Computed values

## SrScPuO6 (P-31c)
r2SCAN+U results
electric field gradient Vzz at Sr: -1.62 ×10²¹ V/m²
ηQ(Sr): 0.00
abs(CQ) for Sr: 11.9 MHz
highest ν_NQR(Sr): 1.99 MHz
electric field gradient Vzz at Sc: 1.91 ×10²¹ V/m²
ηQ(Sc): 0.00